Computed values

Compound; Case; Method; Remark; Core-level Xe 3d5/2 binding energy (from the Fermi level, calibrated to one measured line) [eV]
adsorbate-free Cu(100); Xe atom (bonded to Cu of the surface) of reacted XeF2 (split into Xe (on Cu) and 2 × F (on Cu)), adsorbed at an areal density of 0.99/nm²; PBEsol ΔSCF on r2SCAN+rVV10 geometries; "its lab check passed, but had no case like this; other products may be lower"; 670.03